Simulation summary

compound; space group; method; remark; twist of the spin spiral [° per nm]; period of the spin spiral [Å]; angle from collinear of the spiral's nearest spins that turn [°]
Ba₄Mo₂ReO₁₂; R3̄m; r²SCAN+U; -; 209; 17; 60
CuMgO₂; C2/m; r²SCAN+U; with a gain too small to trust; 306; 12; 82
BaCu₂O₃; Pnma; r²SCAN+U; with a gain too small to trust; 287; 13; 82
copper monoxide; P4₂/mmc; r²SCAN+U; with a gain too small to trust; 503; 7; 86